First-principles data

Calculations on a W vacancy (V_W) close to the interface between amorphous HfO2 and the underlying monolayer WSe2 (3.2 Å from interface 2 on the monolayer WSe2 side, 6-fold Se-coordinated site) with HSE06+D3(BJ) (remark: one site in one model) yield a net spin moment (charge state 0) of 0.00 μB and a shortest distance across the vacancy, Se-Se (charge state 0) of 3.21 Å.

With RPBE-D3//r²SCAN+rVV10, we obtain for SiH3(NMe2) adsorbed on bare β-Si3N4(10-10) (coverage 0.76 per nm², reacted: split into SiC2H8N (on N) and H (on Si), 1 Si-H bond opened) (remark: not checked against measurements; other products may be lower) a reactive adsorption energy from the gas (negative if exothermic) of -4.00 eV.

Calculations on Pmc21 MgZnO2 doped with 1.3×10^21 cm^-3 W on Mg sites (6.25% substitution) (ordered alloy, periodic neutral dopants, undoped r2SCAN lattice, site symmetry m, no SOC) with TASK on r²SCAN geometries (remark: not checked against measurements; another form is close in energy, and other methods may prefer it) yield a mean energy of the majority-spin W d level in the conduction band (above the valence band edge) of 5.22 eV, a bottom of the majority-spin W d level in the conduction band (above the valence band edge) of 5.04 eV, a top of the majority-spin W d level in the conduction band (above the valence band edge) of 5.43 eV, a filling of the majority-spin W d level in the conduction band of 0.0 % and a share on W of the majority-spin W d level in the conduction band of 62 %.

With HSE06-D3(BJ)//r²SCAN+rVV10 with a ωB97M-V cluster correction, we obtain for the reaction O-SnMe(NMe2)2* + NH3 → O-SnMe(NH2)(NMe2)* + HNMe2 (co-reactant's ligand exchange; following O-H* + SnMe(NMe2)3 → O-SnMe(NMe2)2* + HNMe2; the grafted Sn is bonded to one O of the surface) on α-cristobalite SiO2(101) with 4.9 single silanols per nm² (1.63 nm² cell) (remark: r2SCAN+rVV10 missed its lab check on barriers; a barrierless path may exist) an activation barrier (from the adsorbed state) of 0.54 eV, a transition-state energy (relative to the separated reactants) of -0.10 eV, a reverse barrier (from the adsorbed products) of 0.78 eV and an overall barrier (largest rise from any state to a later one, desorption included) of 0.89 eV.

With r²SCAN+rVV10, we obtain for a surface Pt atom (bonded to 9 Pt, and to C of the adsorbate; 0.1 Å above the adsorbate-free surface's top heavy atom; one of 2 alike) beside the adsorbed product of the step CoCp(CO)2 → Co(C5H5)(CO)* + CO* on bare Pt(111) slab (surface coverage 0.94 nm⁻²) (remark: not fully relaxed in its magnetic state; the product may have lower forms) a shortest bond length Pt-Pt of 2.74 Å, a longest bond length Pt-Pt of 2.88 Å and a bond length Pt-C (to the adsorbate) of 1.97 Å.

Calculations on the third intermediate in the aqueous cleavage of the Si-N bond of SiCl(OH)2-NHSiH3 (a cluster model of nitride with leftover Cl) by HF with H3PO4 (3 further explicit waters, etchant at 1 mol/L, its parts already together, associative path; at this point: adduct) with ωB97M-V/SMD//B3LYP-D4 yield a Si-N Wiberg bond order (bond to the leaving group) of 0.45, an intrinsic atomic orbital charge on the central Si of 1.73 e, an intrinsic atomic orbital charge on the leaving N of -0.91 e and a Si-F Wiberg bond order (new bond) of 0.51.

With DD-r²SCAN, we obtain for the Li_Zn–F_i center in InGaZnO4 (P2/m) (cation-ordered cell, M = 1 μB at charge -1, M = 0 μB at charge -2) (remark: the pair isn't bound at some charges; such values missed their lab check) an emission width at 0 K (hole capture at charge -2) of 0.42 eV.

Calculations on interstitial nitrogen (N_i) diffusion in Ni2Al3 (P-3m1) (fast-diffusion direction, parallel to the (001) plane) with RPBE + harmonic transition-state theory on rescaled r²SCAN geometries and vibrations (remark: not checked against measurements; the lowest interstitial has a host atom off its site, which may take a high barrier to reach; in the undisturbed crystal it would dissolve less, bind to vacancies more strongly and perhaps move faster; the barrier within one plane is at rougher settings; one hop wasn't confirmed by a DFT saddle, so a barrier may be higher; reaching this path from the most stable site may cost more) yield a log10 of the diffusivity in m²/s (100 °C) of -15.8, a log10 of the diffusivity in m²/s (400 °C) of -12.3, a log10 of the diffusivity in m²/s (800 °C) of -10.6, an activation energy of diffusion (Arrhenius slope at 400 °C) of 0.59 eV and a log10 of the diffusion prefactor D0 in m²/s (400 °C) of -7.9.

Calculations on an O atom (bonded to 1 In and 3 Zn; 4.00 Å from the defect) at interstitial H (charge +1; as a hydroxyl; nearest metals Zn at 2.4 Å, Zn at 2.5 Å, In at 2.7 Å, In at 2.7 Å and Zn at 3.0 Å) in amorphous In-Zn-O with In:Zn = 1:2 with LAK on r²SCAN geometries (remark: such values missed their lab check; a learned potential made the glass) yield a quadrupole coupling C_Q of ¹⁷O of -1.37 MHz.

With ωB97M-V//ωB97X-D3(BJ), we obtain for gaseous P(OH)(OiPr)2 (name: hydroxydiisopropoxyphosphine) (remark: not checked against measurements) a vertical ionization energy of 9.11 eV, an adiabatic ionization energy of 7.98 eV, an adiabatic electron affinity (the anion is in loosely held pieces) of 0.03 eV and an anion vertical detachment energy (the anion is in loosely held pieces) of 1.35 eV.

With HSE06, we obtain for the Be_Al–Zr_Al center in w-AlN (charge +1, spin 1/2, about C1 symmetry, nucleus: N with 4 Al at 1.89 to 1.90 Å, 2.87 Å from the atom with the most spin) a net p spin on the atom (in its PAW sphere) of 0.033 electrons.

Calculations on the recoil ejection of MoO4 from the surface of monolayer of MoS2, then modified (S replaced by 2 O: 11.5 per nm²) (kick along the outward normal to the group MoO4 as a whole with ligands that it shared with its neighbours, which has 2 Mo-O and 3 O-Mo bonds to the surface and whose Mo lies 1.85 Å below the highest atom, 1.40 nm² cell at 0 K, one trajectory after a recoil of 24.06 eV) with r²SCAN molecular dynamics yield an angle of its flight from the normal (as the MoO3 comes clear) of 23 degrees, a kinetic energy of its lateral motion (as the MoO3 comes clear) of 0.45 eV, a kinetic energy of its rotation and vibration (as the MoO3 comes clear) of 3.52 eV, a kinetic energy of the slab (as the MoO3 comes clear) of 5.03 eV and a largest displacement in the slab (as the MoO3 comes clear) of 4.21 Å.

Calculations on an O atom (bonded to 1 Si at 1.61 Å and 1 Zr at 1.94 Å with an angle of 136°; 2.8 Å from the defect's centre; 0.4 Å into the amorphous SiO2 from the interface) at an O vacancy (charge 0; 0.3 Å into the amorphous Hf0.5Zr0.5O2 from the interface) in a stack of amorphous Hf0.5Zr0.5O2 on an amorphous SiO2 substrate with HSE06 (remark: one small model of the interface) yield an intrinsic-atomic-orbital (IAO) charge of O (ground state) of -0.84 e.

With optB88-vdW//rev-vdW-DF2, we obtain for the surface reaction HCOOH* → HCO* + OH* on the (111) facet of Rh precovered with 1.3 acac nm⁻² (1.57 nm² cell, acac: acetylacetonate) (remark: not checked against measurements) a reaction energy (each species adsorbed separately) of -0.07 eV.

Calculations on the elementary step HfI2* + H* → HfI* + HI* on Hf/N-terminated HfN(100) with harmonic transition-state theory on RPBE//rev-vdW-DF2 (remark: freeing the products takes more than this barrier; a reactant or product has no intact minimum) yield a log10 of the forward rate constant in s⁻¹ (200 °C, per site at unit coverages) of -19.0, a log10 of the forward rate constant in s⁻¹ (300 °C, per site at unit coverages) of -13.4 and a log10 of the forward rate constant in s⁻¹ (400 °C, per site at unit coverages) of -9.4.

With TASK, we obtain for a vacancy on the Ga site near the interface of SiO2 on both polar surfaces of GaN (in GaN, 1.2 Å from interface 2 (GaN (000-1), N face, against SiO2), 4 N neighbours) (remark: one site in one model; the defect moves or rebonds away from this site; includes a wider rearrangement of the stack; not converged with the cell's size; the same calculation in HSE06 missed its lab check) an effective correlation energy U (charge 0) of 0.81 eV and an effective correlation energy U (charge -1) of -0.83 eV.

With r2SCAN, we obtain for the Rh_Ga defect in zincblende GaAs (charge state +2) a Bader charge of As (mean over 4 atoms 2.4 Å from the defect's centre) of -0.40 e and a Bader charge of Ga (mean over 11 atoms 4.0 Å from the defect's centre) of 0.65 e.

With optB88-vdW//rev-vdW-DF2, we obtain for Al(CH3CH(CH2)CH3)(CH3O)(ads) → Al(CH3O)(ads) + CH3CH(CH2)CH3(ads) on D0₂₃ ZrAl3(110) (Al-terminated) (remark: this method puts whole depositions too far uphill) a reaction energy (each species adsorbed separately) of 0.76 eV.

With RPBE on rescaled r²SCAN geometries, we obtain for the C_i defect in WN (Pm-3m) (C at the most stable site, with 6 W neighbors, diamond reference) (remark: not checked against measurements) a solution energy (without zero-point energy) of 0.27 eV.

Calculations on an O atom (bonded to 2 Si at 1.59 to 1.72 Å with an angle of 149°; 2.3 Å from the defect's centre; 1.4 Å into the amorphous SiO2 from the Si/SiO2 interface at the channel's lower face) at interstitial H (charge -1; 2.5 Å into the amorphous SiO2 from the SiO2/Hf0.5Zr0.5O2 interface nearest the channel's lower face) in a stack of Hf0.5Zr0.5O2/SiO2 on Si(001) with HSE06 (remark: one small model of the interface; atoms move off their sites) yield an intrinsic-atomic-orbital (IAO) charge of O (ground state) of -0.93 e.

Calculations on the gas-phase protolysis CoCl2 + CH3OH → Co(CH3O)Cl + HCl with collision-limit rate theory on PW6B95-D3(BJ)//ωB97X-D3(BJ) (remark: the same calculation in ωB97M-V missed its lab check on rates; no saddle was found, and the real rate may be far lower) yield a log10 of an upper bound on the rate constant in cm³ molecule⁻¹ s⁻¹ (100 °C, high-pressure limit) of -17.1, a log10 of an upper bound on the rate constant in cm³ molecule⁻¹ s⁻¹ (200 °C, high-pressure limit) of -15.3, a log10 of an upper bound on the rate constant in cm³ molecule⁻¹ s⁻¹ (300 °C, high-pressure limit) of -14.1 and a log10 of an upper bound on the rate constant in cm³ molecule⁻¹ s⁻¹ (400 °C, high-pressure limit) of -13.2.

Calculations on Ni(CO)3 + SiHCl3 → NiH(SiCl3)(CO)3 (gas phase, oxidative addition) with collision-limit rate theory on ωB97M-V//ωB97X-D3(BJ) (remark: this method missed its lab check on rates; no saddle was found, and the real rate may be far lower; may be far slower at low pressure; the bond is only partly broken in the product) yield a log10 of an upper bound on the reaction probability per collision (100 °C, high-pressure limit) of -1.4, a log10 of an upper bound on the reaction probability per collision (200 °C, high-pressure limit) of -2.2, a log10 of an upper bound on the reaction probability per collision (300 °C, high-pressure limit) of -2.7 and a log10 of an upper bound on the reaction probability per collision (400 °C, high-pressure limit) of -3.0.

With rev-vdW-DF2, we obtain for the band of the antisymmetric Hf-O stretch of OH bonded to two Hf (mixed with the bend of OH bonded to two Hf; the higher in wavenumber of 2 such; one mode per cell) at the reacting site before the step O-HfCl3* + H2O → O-HfCl2(OH)* + HCl (earlier: HfCl4 binds at O-H and loses Cl as HCl) on amorphous HfO2 with a surface OH density of 6.7 nm⁻² (1.2 nm² supercell) (remark: one small patch, and a learned potential made the glass) a mean length of the stretching bonds of 2.093 Å.

With r2SCAN, we obtain for an O vacancy with added 2 H near the interface of amorphous La2O3 on amorphous HfO2 (0.5 Å into the amorphous HfO2 from interface 1) (remark: one site in one model; a metastable level in HSE06; the glass itself may hold the carrier; the same calculation in HSE06 missed its lab check) a transition level above valence band of amorphous La2O3 (0/-1) of 3.67 eV and a transition level above valence band of amorphous La2O3 (-1/-2) of 3.52 eV.

Calculations on Zn+Ge co-substituted GaN in the zinc blende structure (cation site fractions: Zn 8.33%, Ge 8.33%) (σ = 0, single SQS configuration, Ga40Zn4Ge4N48) with LDA (remark: the same calculation in HSE06 missed its lab check) yield a calculated band gap (counting any defect levels) of 1.30 eV.

Calculations on Hf migration by the vacancy mechanism in Ru2Al3 (I4/mmm) (starting from Hf on Ru's site and a vacancy of Ru, whose lowest pair has Hf moved to Al's site) with PBEsol on r²SCAN geometries (remark: the same calculation in r2SCAN missed its lab check; an upper bound) yield an activation energy of diffusion at a fixed vacancy concentration of 2.89 eV.

With HSE06, we obtain for the Al_Ge–Sb_Ge center in diamond-cubic Ge (Fd-3m) (at the measured lattice, charge 0, C3v symmetry, local vibrational mode: the 2nd highest of 2, mainly a stretch of Sb-Al) a harmonic wavenumber (64-site cell, one k-point) of 332 cm-1.

With LAK with a full core hole on r²SCAN geometries, we obtain for an O atom (neighbours Zn at 1.94 Å (which has 3 O), Zn at 1.97 Å (4 O), Zn at 1.99 Å (3 O), Zn at 2.03 Å (4 O); 2.61 Å from the defect) at an O vacancy (charge 0; the missing O was bonded to 2 In and 2 Zn; nearest metals In at 1.7 Å, Zn at 1.7 Å, In at 2.4 Å, Zn at 2.7 Å and Zn at 3.1 Å) in amorphous oxide with a metal composition of In:Ga:Zn = 5:1:6 (spectral broadening 1 eV, measured ZnO peak used as the energy calibration standard) (remark: not checked against measurements; a learned potential made the glass) a peak cross-section of the O K-edge absorption (1st of 3 peaks) of 1.07 Mb, a peak cross-section of the O K-edge absorption (2nd of 3 peaks) of 0.78 Mb and a peak cross-section of the O K-edge absorption (3rd of 3 peaks) of 0.38 Mb.

Calculations on layered hexagonal AlN co-doped with 16.7 cat% Be and 16.7 cat% Ti, held flat (σ = 0, single SQS configuration, Al32Be8Ti8N48) with PBEsol (remark: not checked against measurements) yield a lattice constant a of 3.270 Å and a lattice constant c of 4.194 Å.

Calculations on the H interstitial near the amorphous Al2O3/monolayer WSe2 interface (0.4 Å into the monolayer WSe2 from interface 2, bonded to 1 O at charge +1, bonded to 1 Al at charge -1, Fermi level at the VBM of monolayer WSe2, against H2 molecules) with HSE06+D3(BJ) (remark: one site in one model; not checked against measurements) yield a formation energy (charge 0) of 1.93 eV.

With transition-state theory on rev-vdW-DF2//r²SCAN+rVV10, we obtain for the ligand transfer F* + NbCl5 → Cl* + NbFCl4, which hands Cl to the added Zr atom (originally bonded to 6 F) on β-ZrF4(100) with one added ZrF4 unit (1.54 nm² cell) (remark: r2SCAN+rVV10 missed its lab check on barriers; a higher saddle may lie on the way; a lower path may exist; the products lie above the transition state) a log10 of the rate of crossing the barrier in s⁻¹ (from the gas at 1 Torr, per free site, 150 °C) of 3.7, a log10 of the rate of crossing the barrier in s⁻¹ (from the gas at 1 Torr, per free site, 250 °C) of 2.8, a log10 of the rate of crossing the barrier in s⁻¹ (from the gas at 1 Torr, per free site, 350 °C) of 2.3, a log10 of the rate constant of crossing the barrier in s⁻¹ (from the adsorbed state, 150 °C) of 10.2, a log10 of the rate constant of crossing the barrier in s⁻¹ (from the adsorbed state, 250 °C) of 10.7 and a log10 of the rate constant of crossing the barrier in s⁻¹ (from the adsorbed state, 350 °C) of 11.0.

Calculations on tetragonal (P42/nmc) HfO2 with N on 1.56% of the anion sites and F on 1.56% of the anion sites (stress-free, Hf32O62NF cell) with r²SCAN+rVV10 yield a mean bond length of Hf of 2.137 Å.